compound & symmetry & system & functional & remark & result \\
\hline
CrGeO$_4$ & P$\bar{4}$2$_1$m & on the lattice of MoGeO4 & DFT (PBEsol) & - & magnetic moment per atom 0.3 μB/atom \\
Au-Co-Ga compound Au$_4$CoGa & Cmmm & - & HSE12 & - & electronic DOS in a window of about ±0.2 eV centered on the Fermi energy 0.243 states/eV per atom; spin polarisation in the vicinity of the Fermi level 2.37 %; maximum spin magnetic moment on a single atom 2.036 μ_B \\
tetragonal CeRu2P2 & I4/mmm & - & DFT (PBEsol) & - & computed bandgap energy 0.0 eV \\
Zr-Cu-Pb compound ZrCu$_2$Pb & P6$_3$/mmc & - & r2SCAN meta-GGA & - & 589 nm reflectivity 55.99 %; RI at 589 nm 4.791; absorption index k at 589 nm 3.164; RI at 193 nm 1.407; absorption index k at 193 nm 2.330 \\
GaB2N2As & Fmm2 & on the lattice of AlB2N2As & HSE06 hybrid DFT & - & computed bandgap energy 1.2 eV \\
MgCdZn4Se6 & Cm & on the lattice of MgCdZn4S6 & HSE06 hybrid DFT & - & mean nearest-neighbour distance 2.377 angstrom; mean distance d$_{avg}$ of the 4 nearest atoms from the Se site 2.402 angstrom \\
Be$_2$F$_3$I & Cm & +1.5% uniaxial strain along [010] & DD-RSH-CAM & - & computed minimum vertical band gap 8.481 eV \\
Ca$_2$Sb$_3$AsP$_2$ & P1 & - & r2SCAN meta-GGA & - & computed bandgap energy 0.2 eV \\
Pb3HfTiMnO9 & P3m1 & - & DFT (PBEsol) & - & magnetic moment per atom 0.2 μB/atom \\
C10H4Br4N2 & Cc & - & r2SCAN+D3(BJ) & - & hole conductivity effective mass (directional harmonic mean) 5.866 m_0 \\
InGa$_5$Sb$_3$As$_3$ & Pmm2 & - & HSE06 hybrid DFT & doubtful: it includes the strain energy of another functional's geometry & formation enthalpy -0.3 eV per atom \\
hafnium nickel germanide Hf$_8$NiGe$_3$ & P422 & +4.5% shear strain between [100] and [001] & MACE-MPA-0 (machine-learned potential) & - & total energy per atom referenced to zero strain 9.423 meV per atom; tangential stress 3.502 GPa \\